Relaxed structures from a DFT study of these cases:
- an O vacancy with added 2 H near the interface of SiO2 on Si(001) (model 3)
- an O vacancy near the interface of SiO2 on Si(001) (model 3)

They can include metastable forms and reference structures, such as a clean host or a free molecule. Learned potentials proposed many of the starting structures, and made any amorphous part.

A periodic cell (H8O68Si133, charge +1, net moment 1 μB), relaxed in r2SCAN:
209
Lattice="10.8886 0 0 0 10.8886 0 0.5359 0.1607 30.0152" pbc="T T T"
O 8.328 2.683 0.247
O 2.822 8.174 0.159
Si 4.41 4.068 0.623
Si 1.672 7.074 0.59
Si 3.946 9.297 0.609
Si 1.286 1.255 0.683
Si 7.453 7.35 0.75
Si 9.145 9.068 0.725
Si 7.26 1.535 0.756
Si 9.444 3.751 0.827
Si 2.833 5.386 1.845
Si 5.586 8.188 1.936
Si 2.836 0.019 1.954
Si 8.324 5.498 1.962
Si 0.096 8.183 1.96
Si 5.681 2.737 2.055
Si 8.313 10.817 2.09
Si 0.059 2.589 2.166
Si 4.224 6.747 3.248
Si 4.228 1.364 3.319
Si 1.493 4.069 3.308
Si 1.459 9.553 3.323
Si 6.981 4.145 3.384
Si 9.715 6.773 3.365
Si 6.846 9.548 3.397
Si 9.634 1.251 3.503
Si 2.854 8.14 4.63
Si 2.859 2.724 4.689
Si 0.166 5.417 4.729
Si 5.561 5.458 4.719
Si 8.283 8.153 4.689
Si 5.535 0.025 4.76
Si 8.294 2.724 4.756
Si 0.149 10.829 4.81
Si 1.501 1.365 6.079
Si 6.913 1.382 6.099
Si 4.208 4.087 6.065
Si 9.681 4.067 6.088
Si 1.517 6.805 6.053
Si 6.928 6.814 6.073
Si 4.173 9.508 6.051
Si 9.63 9.486 6.102
Si 8.298 5.435 7.426
Si 2.86 5.452 7.445
Si 11.02 8.136 7.436
Si 5.555 8.179 7.434
Si 2.838 10.876 7.438
Si 0.138 2.708 7.462
Si 5.562 2.742 7.454
Si 8.284 10.892 7.451
Si 4.192 1.373 8.775
Si 9.645 1.36 8.821
Si 1.499 4.08 8.798
Si 6.938 4.095 8.803
Si 4.212 6.821 8.813
Si 9.659 6.783 8.788
Si 1.467 9.522 8.792
Si 6.901 9.548 8.799
Si 8.277 8.153 10.117
Si 2.865 2.728 10.168
Si 8.283 2.734 10.192
Si 11.018 5.423 10.157
Si 5.59 5.461 10.17
Si 2.832 8.185 10.177
Si 5.537 10.931 10.155
Si 11.01 10.875 10.174
Si 1.503 1.358 11.509
Si 6.862 1.407 11.536
Si 4.234 4.101 11.523
Si 9.663 4.094 11.545
Si 1.484 6.778 11.513
Si 6.948 6.822 11.531
Si 9.609 9.502 11.482
Si 4.176 9.594 11.52
Si 10.937 8.095 12.828
Si 5.564 8.229 12.822
Si 8.2 10.851 12.802
Si 11.046 2.709 12.863
Si 2.893 5.457 12.887
Si 8.309 5.464 12.925
Si 2.835 10.935 12.949
Si 5.553 2.795 12.976
Si 9.573 1.324 14.065
Si 1.404 9.448 14.118
Si 1.548 4.062 14.22
Si 4.253 6.9 14.203
Si 6.954 4.173 14.344
Si 9.641 6.808 14.338
Si 6.877 9.54 14.251
Si 4.189 1.442 14.36
Si 10.861 10.764 15.388
Si 8.372 2.696 15.539
Si 2.783 8.19 15.514
Si 11.09 5.398 15.581
Si 5.743 5.773 15.648
Si 5.577 10.948 15.645
Si 8.24 8.214 15.659
Si 3.035 2.993 15.759
O 1.041 0.925 16.056
Si 10.101 3.669 16.797
Si 3.98 9.692 16.816
Si 7.25 1.179 16.93
Si 4.198 4.652 16.875
Si 1.759 6.576 16.895
Si 9.386 9.78 16.927
Si 0.811 2.017 17.235
O 2.328 2.613 17.244
Si 6.86 7.156 17.253
O 2.997 5.639 17.431
O 8.326 10.933 17.441
H 3.069 10.616 17.546
O 6.73 2.03 18.22
O 4.994 4.039 18.154
H 9.698 4.076 18.155
O 0.995 7.183 18.193
Si 5.288 8.562 18.316
O 9.966 9.019 18.257
O 11.197 1.185 18.526
Si 6.303 3.443 18.887
O 7.543 4.495 18.884
Si 10.577 7.696 18.985
O 9.475 6.498 19.055
Si 7.895 6.072 19.157
H 4.567 7.634 19.229
O 5.963 9.796 19.192
Si 10.952 1.25 20.124
O 5.867 3.176 20.4
O 9.369 1.215 20.505
O 11.078 8.148 20.454
O 0.717 2.635 20.6
O 4.697 0.828 20.677
O 7.467 6.364 20.71
Si 5.677 10.432 20.653
O 0.73 10.797 20.759
O 3.286 2.977 21.027
Si 4.748 2.354 21.221
O 7.074 10.931 21.262
O 1.641 5 21.354
Si 10.956 9.457 21.398
Si 1.802 3.376 21.532
O 3.175 7.267 21.54
O 4.973 9.28 21.517
Si 8.616 0.271 21.597
O 9.372 9.728 21.621
Si 2.367 6.083 22.306
Si 7.037 6.174 22.271
Si 4.436 7.993 22.302
O 5.618 6.904 22.464
O 6.953 4.602 22.69
O 5.253 2.491 22.757
O 0.788 9.182 22.805
O 1.476 2.868 23.027
O 8.728 0.949 23.051
O 3.482 5.242 23.14
O 8.059 6.923 23.284
O 1.361 6.705 23.407
Si 6.208 3.488 23.614
H 3.971 8.436 23.613
H 1.927 3.253 23.786
Si 0.767 8.089 23.991
Si 8.079 1.182 24.501
O 7.223 2.554 24.459
O 10.179 7.787 24.515
O 5.312 4.29 24.699
Si 3.909 5.072 24.68
Si 8.712 7.202 24.734
O 7.167 10.773 24.911
O 1.599 8.679 25.226
O 2.715 4.157 25.299
O 4.038 6.492 25.427
O 9.306 1.383 25.539
O 8.759 5.784 25.536
O 7.955 8.326 25.634
O 5.448 8.774 25.749
Si 6.893 9.515 25.909
H 2.972 10.637 26.043
O 0.765 2.616 26.161
Si 4.565 7.61 26.475
Si 2.248 9.443 26.487
Si 10.158 2.182 26.644
Si 2.035 3.506 26.607
O 9.384 3.568 27
Si 8.996 5.147 27.002
O 3.295 8.366 27.143
O 3.139 2.571 27.324
O 5.31 4.12 27.436
O 6.956 10.142 27.415
O 1.104 9.907 27.546
O 1.639 4.716 27.596
O 5.448 6.804 27.581
O 5.401 1.414 27.734
O 10.203 5.995 27.71
O 10.355 1.145 27.886
O 7.635 5.308 27.853
Si 4.585 2.781 28.005
Si 6.054 5.402 28.116
Si 6.174 0.192 28.472
Si 0.6 5.487 28.554
Si 11.033 10.719 28.56
O 9.922 9.695 29.168
O 1.406 6.689 29.279
H 7.698 7.277 29.334
O 5.113 10.159 29.288
O 7.23 0.884 29.48
O 4.416 3.067 29.599
O 10.934 4.424 29.632
H 2.328 2.355 29.695
O 5.796 5.305 29.727
O 0.959 0.284 29.885

A periodic cell (H8O68Si133, charge +2), relaxed in r2SCAN:
209
Lattice="10.8886 0 0 0 10.8886 0 0.5359 0.1607 30.0152" pbc="T T T"
O 2.818 8.213 0.117
O 8.331 2.727 0.223
Si 4.396 4.131 0.63
Si 1.661 7.127 0.589
Si 3.936 9.336 0.609
Si 1.304 1.307 0.709
Si 9.139 9.127 0.738
Si 7.257 1.594 0.768
Si 9.45 3.801 0.796
Si 7.46 7.401 0.761
Si 2.821 5.438 1.841
Si 5.584 8.232 1.93
Si 2.842 0.05 1.963
Si 5.676 2.79 2.047
Si 8.34 5.538 1.951
Si 0.096 8.231 1.955
Si 8.303 10.87 2.091
Si 0.06 2.651 2.152
Si 4.238 1.398 3.328
Si 1.5 4.107 3.318
Si 4.231 6.784 3.255
Si 1.466 9.582 3.34
Si 6.995 4.183 3.385
Si 9.726 6.807 3.369
Si 6.849 9.583 3.405
Si 9.646 1.292 3.501
Si 2.861 8.167 4.634
Si 2.866 2.752 4.691
Si 8.302 2.753 4.749
Si 0.172 5.449 4.736
Si 5.57 5.485 4.714
Si 8.288 8.18 4.687
Si 5.542 0.053 4.768
Si 0.154 10.866 4.806
Si 1.514 1.385 6.091
Si 6.931 1.404 6.109
Si 4.225 4.106 6.073
Si 9.69 4.086 6.097
Si 1.533 6.826 6.068
Si 6.941 6.833 6.082
Si 4.184 9.526 6.066
Si 9.643 9.508 6.106
Si 8.307 5.448 7.431
Si 2.875 5.464 7.449
Si 0.141 8.155 7.438
Si 5.567 8.189 7.442
Si 2.847 10.891 7.445
Si 0.147 2.722 7.467
Si 5.575 2.756 7.457
Si 8.298 10.905 7.454
Si 4.213 1.376 8.787
Si 9.664 1.363 8.838
Si 1.519 4.083 8.808
Si 6.957 4.097 8.821
Si 4.23 6.82 8.835
Si 9.68 6.788 8.796
Si 1.482 9.528 8.81
Si 6.923 9.551 8.811
Si 8.297 8.151 10.124
Si 2.881 2.724 10.174
Si 8.3 2.73 10.205
Si 5.606 5.45 10.19
Si 11.037 5.422 10.16
Si 2.847 8.184 10.189
Si 5.556 10.929 10.159
Si 11.025 10.875 10.193
Si 1.531 1.35 11.532
Si 1.505 6.765 11.531
Si 6.978 6.81 11.545
Si 9.629 9.488 11.506
Si 4.204 9.586 11.534
Si 6.888 1.387 11.557
Si 4.254 4.074 11.552
Si 9.696 4.083 11.557
Si 10.957 8.075 12.849
Si 5.595 8.219 12.828
Si 8.223 10.833 12.829
Si 11.076 2.703 12.881
Si 2.915 5.439 12.903
Si 8.339 5.446 12.933
Si 5.567 2.748 13.006
Si 2.863 10.917 12.966
Si 9.616 1.297 14.083
Si 1.437 9.424 14.136
Si 4.293 6.883 14.209
Si 1.584 4.045 14.257
Si 6.992 4.13 14.342
Si 6.893 9.516 14.286
Si 4.207 1.389 14.426
Si 9.667 6.778 14.367
Si 10.9 10.736 15.401
Si 8.389 2.652 15.547
Si 2.809 8.146 15.529
Si 11.114 5.373 15.624
Si 5.771 5.718 15.638
Si 8.265 8.194 15.693
Si 5.598 10.879 15.736
Si 3.058 2.958 15.805
O 1.091 0.863 16.118
Si 10.113 3.629 16.804
Si 4.249 4.612 16.893
Si 1.823 6.528 16.91
Si 3.979 9.589 16.924
Si 7.3 1.132 16.96
Si 9.431 9.749 16.95
Si 0.827 1.993 17.244
O 2.339 2.594 17.303
Si 6.904 7.063 17.285
O 3.074 5.623 17.493
O 8.379 10.895 17.506
H 3.104 10.486 17.733
H 9.717 4 18.179
O 5.073 4.057 18.201
O 6.789 1.991 18.266
O 1.146 7.164 18.278
O 10.047 8.99 18.3
Si 5.367 8.478 18.419
O 11.187 1.175 18.549
Si 6.347 3.392 18.923
Si 10.677 7.668 18.979
O 7.596 4.44 19.055
Si 8.018 6.018 19.127
O 9.603 6.446 19.07
O 6.028 9.764 19.263
Si 10.884 1.193 20.118
O 5.835 3.064 20.415
O 9.3 1.102 20.49
O 11.243 8.105 20.479
H 2.229 7.521 20.619
O 0.618 2.562 20.695
O 7.653 6.439 20.706
Si 4.649 7.686 20.698
Si 5.675 10.358 20.729
O 4.66 0.714 20.805
O 0.711 10.767 20.768
O 3.245 2.9 21.024
Si 4.713 2.276 21.243
O 2.96 7.137 21.173
Si 10.966 9.43 21.411
O 7.037 10.8 21.436
O 1.574 4.848 21.508
O 4.92 9.08 21.477
Si 8.608 0.172 21.631
Si 1.765 3.202 21.6
O 9.368 9.62 21.591
O 5.377 6.523 21.768
Si 7.029 6.078 22.133
Si 2.262 6.006 22.336
H 4.679 6.017 22.375
O 6.931 4.536 22.563
O 5.181 2.488 22.784
O 0.797 9.185 22.831
O 8.805 0.875 23.059
O 1.54 2.664 23.093
O 3.617 5.467 23.069
O 1.374 6.752 23.393
O 7.524 6.974 23.365
Si 6.211 3.455 23.576
H 1.986 3.04 23.859
Si 0.583 8.067 23.978
O 9.931 7.658 24.063
O 7.272 2.564 24.37
Si 8.134 1.188 24.495
O 5.349 4.367 24.605
Si 3.959 5.153 24.702
Si 8.508 7.219 24.673
O 7.174 10.827 24.903
O 2.712 4.265 25.2
O 4.095 6.603 25.338
O 1.186 8.514 25.375
O 9.348 1.435 25.517
O 8.672 5.824 25.472
O 7.962 8.408 25.617
O 5.44 8.858 25.731
H 2.706 10.51 25.688
Si 6.883 9.594 25.929
O 0.759 2.74 26.112
Si 2.066 9.414 26.425
Si 4.55 7.708 26.462
Si 10.168 2.265 26.638
Si 2.032 3.618 26.568
O 9.341 3.633 26.931
Si 8.965 5.213 26.966
O 3.21 8.412 27.022
O 3.157 2.683 27.23
O 5.298 4.209 27.378
O 6.943 10.221 27.414
O 1.649 4.847 27.52
O 1.086 10.009 27.549
O 10.201 6.056 27.612
O 5.401 6.878 27.558
O 5.382 1.482 27.712
O 7.608 5.407 27.805
O 10.378 1.242 27.873
Si 4.584 2.863 27.982
Si 6.031 5.479 28.113
Si 6.15 0.267 28.491
Si 0.581 5.564 28.519
Si 11.015 10.806 28.591
O 9.9 9.779 29.167
O 1.376 6.753 29.261
H 7.711 7.33 29.339
O 5.09 10.211 29.268
O 7.211 0.961 29.473
O 10.893 4.461 29.537
O 4.401 3.161 29.556
H 2.359 2.377 29.696
O 5.782 5.367 29.706
O 0.953 0.356 29.894

A periodic cell (H8O68Si133, charge +2), relaxed in r2SCAN:
209
Lattice="10.8886 0 0 0 10.8886 0 0.5359 0.1607 30.0152" pbc="T T T"
O 2.822 8.212 0.119
O 8.331 2.724 0.215
Si 4.39 4.135 0.612
Si 1.664 7.127 0.592
Si 3.942 9.331 0.611
Si 1.311 1.296 0.705
Si 9.141 9.124 0.734
Si 7.257 1.589 0.755
Si 9.449 3.797 0.794
Si 7.46 7.398 0.759
Si 2.819 5.433 1.839
Si 8.337 5.533 1.949
Si 5.584 8.226 1.933
Si 2.846 0.045 1.965
Si 5.671 2.789 2.03
Si 0.094 8.227 1.956
Si 0.058 2.639 2.145
Si 8.298 10.866 2.085
Si 4.239 1.399 3.324
Si 1.495 4.099 3.314
Si 4.227 6.778 3.256
Si 1.463 9.579 3.339
Si 6.988 4.177 3.378
Si 9.722 6.803 3.368
Si 6.846 9.579 3.405
Si 9.641 1.287 3.498
Si 2.855 8.161 4.634
Si 2.86 2.747 4.688
Si 8.294 2.747 4.746
Si 0.166 5.441 4.733
Si 5.563 5.477 4.713
Si 8.283 8.175 4.687
Si 5.537 0.049 4.767
Si 0.147 10.86 4.805
Si 1.506 1.38 6.09
Si 6.923 1.399 6.11
Si 4.216 4.101 6.074
Si 9.681 4.08 6.096
Si 1.524 6.819 6.068
Si 6.932 6.827 6.082
Si 4.177 9.522 6.066
Si 9.636 9.503 6.107
Si 8.297 5.441 7.432
Si 11.019 8.147 7.439
Si 5.557 8.182 7.443
Si 2.836 10.885 7.446
Si 0.137 2.715 7.467
Si 5.565 2.749 7.458
Si 2.865 5.457 7.451
Si 8.288 10.899 7.455
Si 4.2 1.37 8.79
Si 9.653 1.356 8.84
Si 1.507 4.077 8.81
Si 6.945 4.09 8.822
Si 4.218 6.813 8.838
Si 9.668 6.782 8.799
Si 1.47 9.522 8.811
Si 6.912 9.545 8.813
Si 8.283 8.144 10.128
Si 2.866 2.717 10.179
Si 8.286 2.723 10.206
Si 5.592 5.441 10.193
Si 11.022 5.414 10.162
Si 2.831 8.177 10.19
Si 5.542 10.921 10.162
Si 11.011 10.867 10.196
Si 1.513 1.345 11.537
Si 1.489 6.757 11.534
Si 6.962 6.803 11.548
Si 9.615 9.479 11.513
Si 4.186 9.579 11.536
Si 6.873 1.379 11.559
Si 4.239 4.067 11.559
Si 9.679 4.077 11.561
Si 5.573 8.208 12.828
Si 8.204 10.825 12.834
Si 11.056 2.697 12.887
Si 2.897 5.432 12.909
Si 8.322 5.439 12.938
Si 10.94 8.063 12.857
Si 5.553 2.737 13.012
Si 2.844 10.908 12.97
Si 9.593 1.293 14.09
Si 1.42 9.414 14.142
Si 4.271 6.879 14.218
Si 1.563 4.042 14.263
Si 6.973 4.125 14.349
Si 6.867 9.505 14.285
Si 4.187 1.379 14.43
Si 9.646 6.767 14.378
Si 10.877 10.725 15.401
Si 2.789 8.138 15.545
Si 8.37 2.651 15.558
Si 11.099 5.369 15.639
Si 5.745 5.709 15.646
Si 8.234 8.187 15.693
Si 5.574 10.863 15.742
Si 3.042 2.955 15.804
O 1.082 0.845 16.108
Si 10.105 3.613 16.81
Si 4.22 4.61 16.905
Si 1.794 6.534 16.94
Si 9.401 9.742 16.948
Si 7.272 1.123 16.955
Si 3.961 9.575 16.952
Si 0.819 1.975 17.235
O 2.33 2.576 17.3
Si 6.878 7.05 17.297
O 3.052 5.624 17.511
O 8.348 10.889 17.506
H 3.091 10.476 17.761
O 5.041 4.04 18.212
H 9.728 3.964 18.196
O 6.737 1.954 18.278
O 1.108 7.196 18.276
O 9.996 8.98 18.291
O 11.186 1.152 18.538
Si 5.33 8.428 18.454
Si 6.328 3.379 18.913
O 7.588 4.41 19.005
O 9.586 6.41 19
Si 10.634 7.664 18.99
Si 8.014 5.986 19.109
O 6.026 9.715 19.306
Si 10.92 1.199 20.112
O 5.856 3.075 20.426
O 9.334 1.157 20.503
O 11.041 8.096 20.511
O 0.679 2.569 20.653
O 7.686 6.374 20.702
Si 4.571 7.557 20.696
Si 5.747 10.467 20.675
O 4.663 0.739 20.824
O 0.707 10.753 20.76
O 3.269 2.929 21.053
O 3.078 7.177 21.202
Si 4.729 2.32 21.272
O 1.618 4.908 21.428
Si 10.942 9.428 21.425
O 7.068 10.881 21.427
O 4.953 9.124 21.515
Si 1.774 3.277 21.576
Si 8.645 0.27 21.669
O 9.369 9.715 21.716
O 5.434 6.543 21.815
Si 7.064 6.063 22.142
Si 2.331 6.104 22.203
H 4.677 5.989 22.421
H 4.611 9.281 22.41
O 6.958 4.528 22.611
O 5.222 2.479 22.807
O 0.822 9.19 22.825
O 3.648 5.455 23.019
O 8.764 1.035 23.067
O 1.511 2.761 23.073
O 1.446 6.756 23.346
O 7.585 6.979 23.353
Si 6.213 3.473 23.628
H 1.882 3.202 23.844
Si 0.644 8.042 23.95
O 9.995 7.623 24.08
Si 8.122 1.232 24.535
O 7.233 2.593 24.489
O 5.32 4.388 24.62
Si 3.927 5.179 24.658
Si 8.559 7.213 24.669
O 7.192 10.825 24.88
O 2.682 4.304 25.182
O 4.073 6.635 25.29
O 1.254 8.499 25.348
O 8.682 5.819 25.48
O 9.346 1.432 25.551
O 8.005 8.415 25.599
O 5.472 8.844 25.666
H 2.715 10.53 25.686
Si 6.911 9.586 25.909
O 0.764 2.745 26.11
Si 4.568 7.709 26.424
Si 2.089 9.416 26.412
Si 2.039 3.631 26.554
Si 10.183 2.268 26.657
O 9.355 3.634 26.95
Si 8.98 5.215 26.973
O 3.259 8.444 27.014
O 3.18 2.696 27.189
O 5.339 4.192 27.369
O 6.936 10.209 27.395
O 1.662 4.841 27.532
O 5.423 6.866 27.504
O 1.091 9.991 27.531
O 10.218 6.061 27.61
O 5.378 1.468 27.705
O 7.628 5.413 27.82
O 10.409 1.242 27.886
Si 4.596 2.861 27.964
Si 6.045 5.476 28.098
Si 6.153 0.257 28.482
Si 0.592 5.564 28.522
Si 11.034 10.791 28.587
O 9.911 9.774 29.163
O 1.385 6.755 29.26
H 7.704 7.334 29.338
O 5.103 10.201 29.27
O 7.223 0.955 29.453
O 4.395 3.167 29.535
O 10.896 4.466 29.54
H 2.36 2.368 29.691
O 5.764 5.382 29.687
O 0.984 0.326 29.888

A periodic cell (H8O68Si133, charge +2), relaxed in r2SCAN:
209
Lattice="10.8886 0 0 0 10.8886 0 0.5359 0.1607 30.0152" pbc="T T T"
O 2.821 8.2 0.144
O 8.325 2.714 0.232
Si 4.389 4.12 0.605
Si 1.665 7.113 0.606
Si 3.944 9.318 0.624
Si 1.304 1.284 0.709
Si 9.141 9.111 0.74
Si 7.251 1.574 0.76
Si 9.44 3.787 0.811
Si 7.455 7.388 0.77
Si 2.819 5.416 1.846
Si 5.58 8.211 1.949
Si 2.841 0.035 1.972
Si 5.665 2.776 2.034
Si 8.326 5.522 1.963
Si 0.09 8.213 1.967
Si 8.294 10.852 2.092
Si 0.049 2.623 2.156
Si 4.231 1.389 3.331
Si 1.488 4.087 3.319
Si 4.22 6.763 3.266
Si 1.456 9.57 3.348
Si 6.976 4.164 3.388
Si 9.714 6.792 3.379
Si 6.841 9.568 3.415
Si 9.631 1.274 3.509
Si 2.846 8.149 4.642
Si 2.851 2.735 4.696
Si 0.158 5.428 4.74
Si 5.553 5.463 4.725
Si 8.274 8.164 4.697
Si 5.528 0.039 4.773
Si 8.284 2.735 4.756
Si 0.137 10.848 4.816
Si 1.496 1.37 6.098
Si 6.911 1.387 6.119
Si 4.204 4.089 6.084
Si 9.672 4.069 6.104
Si 1.514 6.809 6.075
Si 6.922 6.816 6.091
Si 4.167 9.512 6.073
Si 9.623 9.492 6.118
Si 8.287 5.431 7.44
Si 11.008 8.136 7.447
Si 5.552 2.738 7.466
Si 11.015 2.704 7.475
Si 2.851 5.446 7.46
Si 5.545 8.171 7.451
Si 2.825 10.874 7.453
Si 8.272 10.886 7.466
Si 9.638 1.346 8.845
Si 4.185 1.362 8.798
Si 1.493 4.067 8.821
Si 6.932 4.081 8.828
Si 4.204 6.804 8.845
Si 9.656 6.772 8.807
Si 1.456 9.513 8.818
Si 6.895 9.532 8.827
Si 8.271 8.13 10.14
Si 2.852 2.708 10.189
Si 8.272 2.712 10.212
Si 5.579 5.432 10.198
Si 11.008 5.405 10.173
Si 2.814 8.167 10.197
Si 5.519 10.911 10.174
Si 10.993 10.858 10.201
Si 1.49 1.339 11.542
Si 1.476 6.748 11.545
Si 9.602 9.47 11.522
Si 4.156 9.573 11.549
Si 6.858 1.368 11.563
Si 4.228 4.06 11.566
Si 9.661 4.067 11.568
Si 6.948 6.787 11.559
Si 5.557 8.203 12.825
Si 8.19 10.817 12.84
Si 11.04 2.695 12.896
Si 2.886 5.424 12.918
Si 10.923 8.05 12.868
Si 5.538 2.725 13.015
Si 8.303 5.416 12.955
Si 2.797 10.896 12.983
Si 9.573 1.291 14.097
Si 4.265 6.879 14.218
Si 1.371 9.407 14.178
Si 1.543 4.043 14.274
Si 6.847 9.498 14.286
Si 4.148 1.38 14.416
Si 6.957 4.097 14.372
Si 9.629 6.753 14.385
Si 10.812 10.727 15.44
Si 2.788 8.142 15.547
Si 8.379 2.635 15.593
Si 5.736 5.702 15.647
Si 11.09 5.375 15.655
Si 8.201 8.163 15.692
Si 5.531 10.866 15.714
Si 3.026 2.954 15.804
O 1.06 0.8 16.139
Si 10.124 3.607 16.827
Si 7.203 1.121 16.949
Si 4.204 4.613 16.901
Si 1.794 6.551 16.943
Si 3.973 9.567 16.969
Si 9.319 9.716 16.985
Si 0.819 1.957 17.245
O 2.336 2.543 17.3
Si 6.897 7.003 17.329
O 3.047 5.634 17.517
O 8.115 10.744 17.628
H 3.109 10.441 17.813
H 9.783 3.929 18.225
O 5.038 4.034 18.19
O 6.676 1.924 18.291
O 1.126 7.276 18.251
O 9.937 8.98 18.319
Si 5.271 8.283 18.437
O 11.147 1.16 18.544
H 6.983 10.124 18.701
Si 6.331 3.393 18.894
O 7.628 4.372 18.893
O 9.643 6.386 18.916
Si 10.642 7.673 18.991
Si 8.089 5.928 19.135
O 6.186 9.781 19.249
Si 10.937 1.242 20.13
O 5.894 3.167 20.423
O 9.352 1.211 20.536
O 11.037 8.121 20.502
O 0.71 2.616 20.619
O 4.7 0.851 20.707
O 7.904 6.196 20.739
Si 4.651 7.572 20.714
Si 5.764 10.573 20.664
O 0.716 10.782 20.756
O 3.277 2.987 20.992
Si 4.74 2.423 21.247
O 3.148 7.213 21.16
O 1.642 4.995 21.328
O 4.861 9.282 21.359
Si 10.948 9.453 21.422
O 7.095 10.933 21.398
Si 1.792 3.378 21.532
Si 8.674 0.31 21.699
O 5.655 6.783 21.664
O 9.369 9.744 21.69
H 4.2 9.559 22.018
Si 7.078 6.102 22.131
Si 2.431 6.114 22.18
O 6.895 4.582 22.645
O 5.221 2.492 22.782
O 0.822 9.241 22.82
O 1.527 2.873 23.031
O 3.594 5.354 23.009
O 8.771 1.035 23.106
O 1.504 6.822 23.27
O 7.673 6.989 23.338
Si 6.175 3.51 23.642
H 1.885 3.329 23.804
Si 0.698 8.061 23.931
O 10.059 7.629 24.112
O 7.209 2.605 24.473
Si 8.094 1.249 24.564
Si 3.89 5.177 24.601
O 5.264 4.339 24.675
Si 8.607 7.221 24.665
O 7.175 10.835 24.899
O 2.65 4.314 25.204
O 4.052 6.627 25.269
O 1.325 8.539 25.314
O 8.713 5.833 25.496
O 9.314 1.449 25.584
O 8.041 8.431 25.587
O 5.493 8.814 25.675
H 2.765 10.566 25.754
Si 6.921 9.57 25.909
O 0.763 2.727 26.132
Si 4.569 7.676 26.402
Si 2.127 9.425 26.424
Si 2.041 3.622 26.559
Si 10.18 2.269 26.679
O 9.367 3.643 26.984
Si 8.992 5.225 26.987
O 3.281 8.435 27.025
O 3.186 2.686 27.196
O 5.385 4.144 27.393
O 6.946 10.185 27.405
O 5.41 6.826 27.493
O 1.097 9.97 27.537
O 1.661 4.808 27.572
O 10.227 6.065 27.639
O 5.37 1.433 27.718
O 7.641 5.424 27.836
O 10.406 1.227 27.9
Si 4.601 2.836 27.966
Si 6.053 5.455 28.096
Si 6.159 0.23 28.485
Si 0.596 5.551 28.542
Si 11.04 10.774 28.586
O 9.918 9.759 29.174
O 1.391 6.743 29.28
O 5.117 10.177 29.29
H 7.694 7.323 29.352
O 7.224 0.938 29.461
O 4.393 3.145 29.543
O 10.893 4.468 29.575
H 2.354 2.369 29.707
O 5.763 5.37 29.691
O 0.989 0.31 29.893
